DFT results

DFT (r2SCAN) run on trigonal GaAlN2 (P3m1, #156) finished: highest phonon frequency = 836 cm-1, highest longitudinal phonon frequency at gamma = 836 cm-1, mean phonon frequency = 475 cm-1, Debye temperature of the mean phonon frequency = 911 K, widest phonon gap = 41 cm-1, zero point energy = 88.3 meV/atom
DFT (r2SCAN) run on monoclinic Zn3Mo2O9 (P21/m, #11) finished: highest phonon frequency = 1006 cm-1, highest longitudinal phonon frequency at gamma = 1006 cm-1, mean phonon frequency = 357 cm-1, Debye temperature of the mean phonon frequency = 684 K, widest phonon gap = 146 cm-1, zero point energy = 66.3 meV/atom
DFT (r2SCAN) run on tetragonal MgTaN2 (I41/amd, #141) finished: highest phonon frequency = 663 cm-1, mean phonon frequency = 389 cm-1, Debye temperature of the mean phonon frequency = 746 K, widest phonon gap = 101 cm-1, zero point energy = 72.3 meV/atom, isochoric specific heat at 298 K = 0.313 J/(g K)
DFT (r2SCAN) run on tetragonal LaAg2F8 (I422, #97) (remark: has imaginary modes; may be too low, without LO-TO splitting) finished: highest phonon frequency = 562 cm-1
DFT (r2SCAN) run on orthorhombic EuSn (Cmcm, #63) finished: highest phonon frequency = 153 cm-1, mean phonon frequency = 89 cm-1, Debye temperature of the mean phonon frequency = 170 K, widest phonon gap = 13 cm-1, zero point energy = 16.5 meV/atom, isochoric specific heat at 298 K = 0.181 J/(g K)
r2SCAN+rVV10 run on monoclinic Bi3ScS6 (P21/m, #11) finished: highest phonon frequency = 331 cm-1, highest longitudinal phonon frequency at gamma = 331 cm-1, mean phonon frequency = 168 cm-1, Debye temperature of the mean phonon frequency = 321 K, widest phonon gap = 0 cm-1, zero point energy = 31.2 meV/atom
DFT (r2SCAN) run on Ca2BiTaO6 (Cmc21) finished: highest phonon frequency = 866 cm-1, highest longitudinal phonon frequency at gamma = 866 cm-1, mean phonon frequency = 314 cm-1, Debye temperature of the mean phonon frequency = 603 K, widest phonon gap = 145 cm-1, zero point energy = 58.4 meV/atom
r2SCAN+rVV10 run on rhombohedral Bi2TeSe2 (R3m, #160) finished: highest phonon frequency = 172 cm-1, highest longitudinal phonon frequency at gamma = 171 cm-1, mean phonon frequency = 94 cm-1, Debye temperature of the mean phonon frequency = 181 K, widest phonon gap = 0 cm-1, zero point energy = 17.5 meV/atom
r2SCAN+U+rVV10 run on rhombohedral chromic iodide finished: highest phonon frequency = 256 cm-1, highest longitudinal phonon frequency at gamma = 254 cm-1, mean phonon frequency = 119 cm-1, Debye temperature of the mean phonon frequency = 228 K, widest phonon gap = 82 cm-1, zero point energy = 22.1 meV/atom
DFT (r2SCAN) run on monoclinic Rb2SrP2O7 (C2/c, #15) finished: highest phonon frequency = 1204 cm-1, highest longitudinal phonon frequency at gamma = 1204 cm-1, mean phonon frequency = 412 cm-1, Debye temperature of the mean phonon frequency = 790 K, widest phonon gap = 156 cm-1, zero point energy = 76.6 meV/atom
DFT (r2SCAN) run on monoclinic MgBe2S3 (Cc, #9) finished: highest phonon frequency = 621 cm-1, highest longitudinal phonon frequency at gamma = 621 cm-1, mean phonon frequency = 340 cm-1, Debye temperature of the mean phonon frequency = 653 K, widest phonon gap = 23 cm-1, zero point energy = 63.3 meV/atom
DFT (r2SCAN) run on orthorhombic SrHo2S4 (Pnma, #62) finished: highest phonon frequency = 353 cm-1, highest longitudinal phonon frequency at gamma = 353 cm-1, mean phonon frequency = 176 cm-1, Debye temperature of the mean phonon frequency = 338 K, widest phonon gap = 18 cm-1, zero point energy = 32.8 meV/atom